Simulation summary

crystal & space group & case & theory & remark & result \\
\hline
gaseous Pt(CH3)3Cp & - & 10 Pa in 100 Pa of N2 & unimolecular rate theory on ωB97M(2)//PBE0-D3(BJ) & the same calculation in ωB97M-V missed its lab check on main-group rates; faster routes may be missing & log10 of the upper limit to the total single-step unimolecular decomposition rate in s⁻¹ at 300 °C -2.1; log10 of the upper limit to the total single-step unimolecular decomposition rate in s⁻¹ at 400 °C 1.0 \\
HCHO(ads) → CH$_2$(ads) + O(ads) on Mo(110) at an O precoverage of 10.7 nm⁻² & - & 1.12 nm² cell & optB88-vdW//rev-vdW-DF2 & the same calculation in rev-vdW-DF2 missed its lab check on clean surfaces' barriers; the layer has a lower arrangement that the search missed; any barrier to entering the layer is left out & E$_{TS}$ − E(gas-phase reactant) -1.08 eV \\
diamond (Fd-3m) with Sb on 1.56% of the C sites (2.8×10²¹ cm⁻³) & - & periodic array of neutral dopants, at the undoped r2SCAN lattice, no spin-orbit coupling & HSE06 on r²SCAN geometries & not checked against measurements & E(lowest split CBM level, doped) − E$_{CBM}$(undoped) -0.421 eV; spectral weight (split conduction band edge, lowest level) 46 %; E(2nd-lowest split CBM level, doped) − E$_{CBM}$(undoped) -0.120 eV; Bloch spectral weight of the next-to-lowest level of the split CB edge 49 % \\
diffusion of the pair of substitutional B and a vacancy on Si sites along the Σ11 (113)[1-10] symmetric tilt grain boundary in fluorite NiSi2 & - & - & PBEsol & not checked against measurements & energy of the defect at the boundary minus that of the same defect in bulk NiSi$_2$ -1.05 eV \\
AlN(10-10), with one OH on each top Al and one H on each top N & - & band of the Al-O stretch of OH bonded to Al and Hf (one mode per cell) at the reacting site after the step O-H* + Hf(NMe2)4 → O-Hf(NMe2)3* + HNMe2, 0.9 nm² cell & PBEsol & not checked against measurements; the product may have lower forms & IR intensity per cell with the field normal to the surface 33 km/mol \\
gaseous MoBr(CO) & - & name: bromo(carbonyl)molybdenum & G0W0@ωB97X-D3(BJ)//ωB97X-D3(BJ) & not checked against measurements & ionization energy of occupied level 7, counted from the highest, degenerate levels grouped 11.2 eV; ionization energy of occupied level 8, counted from the highest, degenerate levels grouped 15.8 eV; ionization energy of occupied level 9, counted from the highest, degenerate levels grouped 16.4 eV; ionization energy of occupied level 10, counted from the highest, degenerate levels grouped 16.7 eV; ionization energy of occupied level 11, counted from the highest, degenerate levels grouped 17.1 eV; ionization energy of occupied level 12, counted from the highest, degenerate levels grouped 19.9 eV \\
Ni_i in a-SiOCN:H (11% H) & - & mean over cells' lowest sites & PBEsol on r²SCAN geometries & not checked against measurements; the glass is a bond-switching model; this method may prefer other sites & acceptor ionization energy (0/−1) 3.59 eV \\
Ru2Al3 & I4/mmm & Zn on Ru's site & optB86b-vdW on r²SCAN geometries & not checked against measurements & heat of solution of zinc (references: bulk Zn and bulk Ru) 1.56 eV \\
BH2 adsorbed on Rh(111) precovered with 2.5 Me-amd per nm² & - & 1.57 nm² cell, Me-amd: N,N'-dimethylacetamidinate & optB88-vdW//rev-vdW-DF2 & the same calculation in rev-vdW-DF2 missed its lab check on clean surfaces; the clean surface's cell may differ in width & adsorption energy relative to that on the clean surface (positive = destabilized) -0.03 eV \\
amorphous gallium-zinc oxide (2:1 Ga:Zn) & - & Zn atom (with a share of the trapped electrons; neighbours O at 2.02 and 2.14 Å; H at 1.75 Å; nearest metal Ga at 2.42 Å; 1.16 Å from the defect) at an O vacancy with one H 2.3 Å away (charge -1; as H on metal; the missing O was bonded to 2 Ga and 1 Zn; the metals nearest to the vacant site are Zn at 1.2 Å, Ga at 1.7 Å, Ga at 2.5 Å, Ga at 3.0 Å and Ga at 3.1 Å) & r²SCAN & not checked against measurements; a learned potential made the glass; metals trap two of the electrons; without the cell's charged background, about 0.2 eV higher per unit of positive charge; with the core hole its sign may differ & initial-state chemical shift of the Zn 1s binding energy from its mean in the defect-free film 1.10 eV; initial-state chemical shift of the Zn 1s XPS binding energy from the same atom's defect-free value 0.81 eV \\
sapphire (Al$_2$O$_3$) & - & substitutional Na on the Al site, charge 0, spin 1, about C1 symmetry, nucleus: Al with 6 O at 1.83 to 2.00 Å, 1.86 Å from the atom with the most spin, mean of 2 alike & HSE06 & - & ²⁷Al C$_Q$ -2.13 MHz; η$_{EFG}$ 0.73; atomic spin population (Voronoi partitioning) -0.004 electrons; PAW-sphere s spin population of the atom -0.002 electrons; spin-up minus spin-down p occupation in the atom's PAW sphere -0.004 electrons \\
monoclinic Ga$_2$O$_3$ & - & substitutional Sr on the Ga site, charge +1, spin 1, on the Ga site with 6 O at a mean 2.00 Å, about Cs symmetry, nucleus: Ga with 6 O at 1.93 to 2.07 Å, 2.07 Å from the atom with the most spin, mean of 2 alike & DD-PBE0 on HSE06 geometries & a lower, rearranged state exists; the isotropic part lacks core polarization & A$_{iso}$(⁶⁹Ga) -16.9 MHz; b(⁶⁹Ga) (axial hf term, A∥ = a + 2b) 0.28 MHz \\